trigonal SrAu2AgZn2(11-20) surface (P-3m1), slab thickness = 4.5 Å by optPBE-vdW (remark: doubtful) => work function 3.96 eV
tetragonal Mn3Co(100) surface (I4/mmm), slab thickness = 5.2 Å by PBEsol (remark: doubtful) => work function 4.62 eV
LaRhGe, slab cut parallel to the (11-20) plane, approximately 8 Å thick, indexed in the unit cell of the ordered structure by r2SCAN => work function 3.81 eV
BaCo2Ga5 (Immm), (100) surface, 10.1 Å film by HSE06 => work function 3.98 eV